Simulation summary

Formula, Symmetry, Theory, Formation energy from the elements [eV/atom]
Ti8Ni2CuAg, "I4/mmm, #139", MACE-MPA-0 (machine-learned potential), -0.19
Y2RhAl4Ge2, I4/mmm, PBEsol, -0.80